Formula; System; Functional; Remark; Result
reaction hfac* → CHC(CF3)O* + CF3CO* on Ru(0001); hfac: hexafluoroacetylacetonate; r2SCAN+rVV10//rev-vdW-DF2; not checked against measurements; ΔEr (each adsorbed species calculated separately) 0.16 eV
bond scission of adsorbed CH3CH2O that gives CH3CHO* and H* on molybdenum (110); -; rev-vdW-DF2; not checked against measurements; ΔEr (each adsorbed species calculated separately) -0.13 eV
reaction SiFI(a) → SiF(a) + I(a) on IrSi(011), Si termination, b < a < c axis convention; -; optB88-vdW//rev-vdW-DF2; not checked against measurements; ΔEr (each adsorbed species calculated separately) 0.11 eV
clean AlN(10-10); reaction In (adatom) + Al (top layer) → In (top layer) + Al (adatom) (an adatom's exchange into the top layer), 1.23 nm² cell; r2SCAN+rVV10; not checked against measurements; energy of reaction 2.21 eV